DFT results

[SCAN] MoOS (F-43m, No. 216), +5.4% shear strain between [001] and [110]: theoretical VBM–CBM gap = 0.65 eV
[DFT-PBEsol] SnSi3 (Imm2, No. 44), on the lattice of GeSi3: theoretical VBM–CBM gap = 0.00 eV
[HSE06@PBE] Si2CN4 (Aea2, No. 41), +2.4% biaxial strain in the (001) plane: theoretical VBM–CBM gap = 5.74 eV
[PBE0@PBE] GeSiO4 (Fmmm, No. 69): theoretical VBM–CBM gap = 6.56 eV
[HSE03] Si3As4 (P31c), -3.6% biaxial strain in the (0001) plane (remark: doubtful: the step to a band edge, which was taken from another method's bands, may not hold here): theoretical VBM–CBM gap = 0.49 eV
[PBE0@PBE] Mg2Cd2SeTe3 (Fmm2): theoretical VBM–CBM gap = 2.75 eV
[DFT-PBEsol] TaNb3As2P2 (Cm, No. 8), +1% biaxial strain in the (001) plane, other dimensions held: theoretical VBM–CBM gap = 0.00 eV
[DFT (LDA)] Hf4Se3S3Te2, sheet, on the lattice of Pt4Se3S3Te2: theoretical VBM–CBM gap = 0.00 eV
[r2SCAN+rVV10] TaNbB2 (Amm2, No. 38), +3% uniaxial strain along [100], other dimensions held: theoretical VBM–CBM gap = 0.00 eV
[DFT-r2SCAN] MgSnO2 (P4mm, No. 99): theoretical VBM–CBM gap = 1.93 eV
[DFT (LDA)] GaAl3As3Bi (R3m, No. 160): theoretical VBM–CBM gap = 0.00 eV
[PBE0@PBE] MgO (P42/mnm, No. 136): theoretical VBM–CBM gap = 5.80 eV [measured: MgO (rock salt, Fm-3m): band gap = 7.7 eV]